Q: What does optB88-vdW//rev-vdW-DF2 give for MoO₂Cl₂(ads) → MoO₂Cl(ads) + Cl(ads) on MoSi₂(112) (tetragonal, Si termination, O precoverage 7.3 nm⁻²) (1.24 nm² cell) (remark: the same calculation in rev-vdW-DF2 missed its lab check on clean surfaces' barriers; the surface itself rearranges; an adsorbed state may be short-lived; it may split as it lands; the layer has a lower arrangement that the search missed; may include a further rebuilding of the surface)?
A: The activation energy from the adsorbed reactant is 0.15 eV.

Q: What does RPBE//rev-vdW-DF2 give for the reaction Ru(EtCp)(dmpd)* → Ru(EtCp)* + dmpd* on Ru(0001) (dmpd: 2,4-dimethylpentadienyl) (remark: an adsorbed state has a lower form, perhaps behind a barrier; only an estimate, as no saddle converged; the reactant is unbound in this method, so this means little)?
A: The activation energy from the adsorbed reactant is 0.89 eV.